Simulation summary

1. fluorinated wurtzite ZnO (10-10) surface with an F coverage of 11.9 nm⁻², reaction ZnCl* + F* + SiCl4(g) → ZnCl2* + SiFCl3(g) at a top Zn atom (originally bonded to 4 F and 1 O), 1.34 nm² cell: ωB97M-V//r²SCAN+rVV10 (remark: not checked against measurements; a state may be metastable; the surface is metastable, as it has a lower form) reaction energy of ligand uptake -0.96 eV
2. 4H-SiC, Be replacing C, on the quasi-cubic site of C, net spin 0 μB at charge +4 and 1 μB at charge +3: hybrid DFT (HSE06) (remark: it has rearranged away from the named sites; an unsure charge correction) transition level (+3/+4) above Ev 0.74 eV, transition level (+3/+4) below Ec 2.40 eV
3. amorphous HfO2 surface with an OH density of 6.7 nm⁻², reaction O-H* + Hf(OtBu)4 → O-Hf(OtBu)3* + tBuOH (Hf(OtBu)4 = tetrakis(tert-butoxo)hafnium) at a full inhibitor layer of butylphosphonic acid (bound by BuPO3H2 + OH* → PC4H10O3* + H2O; 3.3 per nm²), less one molecule per cell,, 1.19 nm² cell: ωB97M-V//r²SCAN+rVV10 (remark: not checked against measurements; a surface atom is drawn up, over an unknown barrier; one patch of a glass that a learned potential made; the separated products may be too high) overall energy change of reaction from isolated reactants to isolated products -0.05 eV
4. otherwise hydrogen-terminated Si(001) 2x1 surface, reaction Si3H8(g) → SiH(SiH3)2* + H* (dissociative adsorption) at the two atoms of one dimer (bare Ge and bare Ge), 2.36 nm² cell: transition-state theory on rev-vdW-DF2//r²SCAN+rVV10 (remark: r2SCAN+rVV10 missed its lab check on barriers) log10(rate/s⁻¹) per free site from the gas at 1 Torr, 400 °C 0.3, log10(rate/s⁻¹) per free site from the gas at 1 Torr, 600 °C 0.4, log10(rate/s⁻¹) per free site from the gas at 1 Torr, 800 °C 0.6, log10(rate/s⁻¹) per free site from the gas at 1 Torr, 1000 °C 0.7, log10 of the rate coefficient in s⁻¹ for crossing the barrier out of the adsorbed state at 400 °C 8.5, log10 of the rate coefficient in s⁻¹ for crossing the barrier out of the adsorbed state at 600 °C 9.3
5. ZrO2:Ce (Pca2₁, Ce on 12.5% of cation sites), stress-free, one quasi-random Zr28Ce4O64 cell, uniform polarization reversal through the tetragonal structure: r²SCAN+rVV10 (remark: not checked against measurements) transition-state energy for polarization switching, relative to the initial polar state 24.3 meV per formula unit, energy of the switched state referenced to the as-built state, dopants staying on the same sites 2.9 meV per formula unit, spontaneous polarization Ps (half the switched charge along c) 47.7 μC cm⁻²
6. substitutional W at a site 2.2 Å below the Rh(111) surface: r²SCAN+rVV10 on rescaled rev-vdW-DF2 geometries (remark: the same calculation in rev-vdW-DF2 missed its lab check on pure metals; the slab may have a lower magnetic state) substitution energy of W for Rh relative to bulk W and bulk Rh -1.61 eV, segregation energy relative to the equivalent site 4.3 Å below the surface (negative if this site is favored) -0.53 eV
7. the reaction Ir(C2H4)2Cp(g) + 5/2 HCHO(g) → Ir(s) + 9/2 C2H4(g) + 5/2 CO(g): RPBE//rev-vdW-DF2 (remark: this method missed its lab check, putting depositions too far uphill) electronic energy change of the reaction, ΔE 0.10 eV, reaction free energy at 200 °C with each gas at 1 bar -2.78 eV, reaction free energy at 300 °C with each gas at 1 bar -3.34 eV, reaction free energy at 400 °C with each gas at 1 bar -3.89 eV
8. pristine Cu(111), Si atom (bonded to 3 H and N, and to 3 Cu of the surface; one of 2 alike) of intact adsorbed trisilylamine, coverage 1.14 per nm²: r²SCAN ΔSCF on r²SCAN+rVV10 geometries (remark: not checked against measurements) chemical shift of the silicon 2p3/2 binding energy relative to silicon bound to 3 H and N in SiH3(NSi2H6) vapour, after adding the work function that the surface has before adsorption -1.48 eV, initial-state part of the Si 2p3/2 shift (relative to Si bonded to 3 H and N in gaseous SiH3(NSi2H6), after adding the adsorbate-free surface's work function) 1.63 eV, final-state (screening) part of the Si 2p3/2 shift (relative to Si bonded to 3 H and N in gaseous SiH3(NSi2H6), after adding the adsorbate-free surface's work function) -3.11 eV
9. copper interstitial in amorphous La2Hf2O7, charge +2, Fermi level at mid-gap, mean over cells' lowest sites: r²SCAN+rVV10 on r²SCAN geometries (remark: not checked against measurements; a learned potential made the glass) E_sol (ref. bulk Cu) 1.64 eV, incorporation energy relative to an isolated Cu atom -2.49 eV
10. single Re atom on free-standing monolayer 1H-MoS2 with a V_MoS3 vacancy complex (one Mo and three neighbouring S, cut from the upper face): r²SCAN+rVV10 (remark: not checked against measurements; the atom falls into the opening, which then holds it; a hop in from further out wasn't calculated; leaving the opening costs more) energy barrier for penetration through the sheet from above, measured from the landing site 0.00 eV, ΔE‡ for upward passage through the sheet, relative to the landing site on the lower face 0.00 eV
11. F at the Σ13 (510)[001] symmetric tilt grain boundary in bcc Mo, one solute atom per 0.76 nm²: RPBE (remark: only its sign in r2SCAN was checked against measurements) Rice-Wang change in cleavage work per impurity atom (negative when embrittling), impurity left in place on cleavage -2.83 eV
12. thermal ALD of Mo3Si on Si-terminated Mo3Si(110) using MoBr4 and then SiH3N(CH3)2, doses: 10 Pa for 2 s then 100 Pa for 10 s, with 5 s purges: a mean-field microkinetic model on r²SCAN+rVV10//rev-vdW-DF2 (worse than guessing on published processes) (remark: this model missed its lab check; growth from the precursor alone may be false; some by-products' volatility is assumed; saturation is unsure, as dense layers rebuild the surface; self-limited growth, off the film's composition, with solid C favoured; the amount may depend on the film's assumed reach; the outcome rests on a by-product's vapour pressure, which is very unsure) net growth per cycle of molybdenum at a deposition temperature of 400 °C 24 atoms/nm², net growth per cycle of silicon at a deposition temperature of 400 °C 48 atoms/nm²
13. amorphous Al2O3 with a surface F density of 7.2 nm⁻², reaction MoF6 → MoF5* + F*, 1.11 nm² cell, gas at 10 Pa: transition-state theory on HSE06-D3(BJ)//r²SCAN+rVV10 (remark: r2SCAN+rVV10 missed its lab check on sticking probabilities; a lower, reacted state exists; includes a rearrangement of the surface; one patch of a glass that a learned potential made; the slab has a lower form) Ea(from adsorbed state, 250 °C) in the Arrhenius rate law 0.11 eV, log10 of the first-order rate constant for reaction of the adsorbed species, in s⁻¹, at 250 °C 12.5, lg(rf / s⁻¹) per site, reverse reaction excluded, T = 250 °C 4.2
14. compacted SiO2 glass, one H2O molecule, at one cell's bottleneck, in a ring of 6 Si and 6 O atoms, centred 2.13 Å from the nearest atom of the undisturbed glass, closest contact H to O 1.92 Å, at the transition state: r²SCAN+rVV10 (remark: the glass is a bond-switching model) molecular Bader charge 0.00 e, max. bond length (molecule) 0.972 angstrom, greatest distance moved by any atom of the glass 0.38 angstrom, strain energy stored in the glass 0.71 eV
15. WSi2 [No. 139], freestanding 0.23-nm-thick (110)-oriented thin film, 1 atomic layer, 300 K, current along [1-1-1]: DFT (r2SCAN) (remark: not checked against measurements; magnetic here, unlike the bulk, perhaps spuriously) Sharvin conductance per width GSh/W at a Fermi-level offset of -0.2 eV 4.41 G₀/nm, Sharvin conductance per width GSh/W at a Fermi-level offset of -0.1 eV 4.74 G₀/nm, Sharvin conductance per width GSh/W at a Fermi-level offset of +0.1 eV 4.97 G₀/nm, Sharvin conductance per width GSh/W at a Fermi-level offset of +0.2 eV 4.63 G₀/nm
16. amorphous oxide with a metal composition of In:Ga:Zn = 4:2:3, O atom (neighbours Ga at 1.80 Å (which has 3 O), Zn at 1.97 Å (4 O), In at 2.05 Å (5 O); 2.92 Å from the defect) at an O vacancy (charge +1; the missing O was bonded to 1 In, 1 Ga and 2 Zn; nearest metals Ga at 1.7 Å, Zn at 2.1 Å, Zn at 2.2 Å, In at 2.4 Å and Zn at 3.5 Å): DFT (r2SCAN) (remark: not checked against measurements; a learned potential made the glass; this form is never the stable one in HSE06) Fermi contact coupling A_iso of ¹⁷O -44.3 MHz, principal value of A(¹⁷O) with the smallest magnitude -34.6 MHz, intermediate-magnitude principal value of the ¹⁷O hyperfine tensor -34.9 MHz, largest-magnitude ¹⁷O A-tensor principal component -63.4 MHz
17. ScAl [Pm-3m], interstitial H, most stable site, H next to 2 Al and 4 Sc, H taken from H2 gas: PBEsol on rescaled r²SCAN geometries (remark: not checked against measurements) E_sol (no ZPE) 0.08 eV, dissolution energy with r2SCAN zero-point correction 0.09 eV
18. gaseous Ca(OH), name: hydroxocalcium: ωB97M-V//ωB97X-D3(BJ) energy change on structural relaxation of the cation after vertical ionization -0.07 eV, ΔE_relax (anion, neutral geometry → anion geometry) -0.03 eV
19. dissociation of adsorbed CH3CHCH into CH2CHCH* and H* on Si-terminated NiSi2(111): r²SCAN+rVV10//rev-vdW-DF2 (remark: not checked against measurements) reaction energy with each species adsorbed separately -0.04 eV
20. Si(100)-(2×1):H with H–Si–Si–H dimers, F atom (in C2HF3O2; bonded to C; one of 3 alike) of reacted CF3COOH (inserted into a surface Si-Si bond), coverage 0.85 per nm²: r²SCAN ΔSCF on r²SCAN+rVV10 geometries (remark: other products may be lower) BE(F 1s) relative to E_vac of the surface prior to adsorption (single-line experimental calibration) 692.72 eV
21. HfZrO4 [No. 4], Cu replacing Zr, an ordered alloy: DFT (r2SCAN) (remark: the spin is unsure) local magnetic moment on the Cu atom in charge state +2, within its PAW sphere 0.33 μB, local magnetic moment on the Cu atom in charge state +1, within its PAW sphere 0.91 μB, local magnetic moment on the Cu atom in charge state -1, within its PAW sphere 0.91 μB, local magnetic moment on the Cu atom in charge state -2, within its PAW sphere 0.67 μB
22. reactant-side complex (gas-phase protolysis, RhCl3 + HCOOH → Rh(HCOO)Cl2 + HCl), singlet: PW6B95-D3(BJ)//ωB97X-D3(BJ) (remark: not checked against measurements; a ground state's spin is unsure) enthalpy relative to the separated reactants at 298 K -104.2 kJ/mol
23. 2H-MoS2 [P63/mmc], Mn on Mo's site: hybrid DFT (HSE06) (remark: this method missed its lab check on levels) zero-phonon line (ZPL) for electron capture at q = 0 0.77 eV, lattice relaxation energy for electron capture by the 0 charge state 0.08 eV, average phonon energy for electron capture in charge state 0 25 meV, lower bound to the Huang-Rhys S factor for electron capture at a centre in charge state 0 3.3, classical barrier for nonradiative electron capture in the 0 charge state 1.43 eV, vertical emission energy for radiative electron capture by the 0 state 0.68 eV
24. wurtzite Zn0.67Mg0.33O doped with Hf (2.08% of cation sites), charge-compensated by cation vacancies (2.08% of cation sites), stress-free, one quasi-random Zn30Mg16HfO48 cell, single domain: r²SCAN+rVV10 e33^clamped-ion -0.41 C/m2, internal-strain term of e33 2.34 C/m2, frozen-ion elastic constant C33 282 GPa
25. gas-phase dissociation RuCpH(CO)2 → RuCpH(CO) + CO: B2GP-PLYP-D3(BJ)//ωB97X-D3(BJ) (remark: not checked against measurements) BDE(0 K) 2.68 eV
26. anion dissociation (YOBr⁻ → YO⁻ + Br, gas phase): ωB97M-V//ωB97X-D3(BJ) (remark: not checked against measurements) ΔE of dissociation at 0 K 4.12 eV
27. O3 on θ-TaN(0001) with a full NH layer in place of the next N layer, coverage 1.12 per nm², intact: vdW-DF2 (remark: not checked against measurements; an idealized termination; at best metastable, as a reacted form is lower in r2SCAN+rVV10) Ead (negative values indicate attraction to the surface) -1.35 eV
28. N on O's site in amorphous In-Zn oxide (In:Zn = 5:1), at an O site originally bonded to Zn at 2.04 Å, In at 2.27 Å, In at 2.32 Å, In at 2.43 Å, In at 2.53 Å: hybrid DFT (HSE06) (remark: a learned potential made the glass; not checked against measurements, and a related check on crystals missed; a single hole may be bound too weakly; one site in one model) effective electron correlation energy (U) -0.26 eV
29. gas-phase dissociative ionization e⁻ + ZrCl3(OMe) → ZrCl2(OMe)⁺ + Cl + 2 e⁻: r²SCAN-D4//ωB97X-D3(BJ) (remark: not checked against measurements) 0 K thermochemical limit for the reaction 12.10 eV
30. Si dangling bond (backed by two Si and one O) with As in place of the Si near the interface of HfO2/SiO2 on Si(001), 0.6 Å into the Si from interface 1, the upper (001) face of Si against SiO2: HISS (remark: one site in one model; not checked against measurements) passivation reaction energy (negative if exothermic) exchanging atoms with grey As and Si (Fermi level at mid-gap of Si) -0.06 eV
31. substitutional Se on the Ge site in a freestanding puckered GeSe monolayer: dielectric-dependent range-separated hybrid r²SCAN (remark: an unsure charge correction; such values missed their lab check) double acceptor level (-2/-1) above Ev 1.55 eV, double acceptor level (-2/-1) below Ec 1.11 eV, ε(-1/-2) vs. vacuum -3.97 eV
32. dissociation of adsorbed SiH2I2 into SiH2I* and I* on Si-terminated NbSi2(10-12): r²SCAN+rVV10//rev-vdW-DF2 (remark: the same calculation in rev-vdW-DF2 missed its lab check; an adsorbate has partly split; it probably has a faster way to split) energy barrier for the surface reaction from the adsorbed initial state 0.00 eV